Computed values

1. LaYRu<sub>2</sub>Si<sub>2</sub> in P4mm, no. 99, Sr<sub>La</sub>, doped with 25% strontium: SCAN density of states within about 0.4 eV of the Fermi level 0.585 states/eV per atom
2. PrAgSb<sub>2</sub>(100) surface in P4/nmm, no. 129, thickness t = 4.3 Å: GGA-PBEsol magnetic moment 0.58 μB per atom
3. Al<sub>2</sub>NP(010) surface in Cm, no. 8, thickness t = 3.5 Å: HSE06 hybrid DFT calculated band gap 3.63 eV
4. Pd<sub>5</sub>S<sub>2</sub> in P-1, no. 2, neutral V<sub>S</sub>, 28-atom simulation cell, S-rich chemical potentials: GGA-PBEsol formation energy 1.66 eV